AgGdGe (P-62m) | r2SCAN+D4 | ΔEf: -0.68 eV/atom